compound; space group; method; remark; energy of mixing from Mg2Cu3Si and Cd2Cu3Si in the P63/mmc structure [meV/atom]
trigonal Cu6Cd3MgSi2; P3m1; TM; doubtful: it includes the strain energy of another functional's geometry; -5.895